First-principles data

Formula  Space group  Method  Computed E_gap [eV]
tetragonal AgYS2  I4_1md  HSE06 hybrid DFT  1.9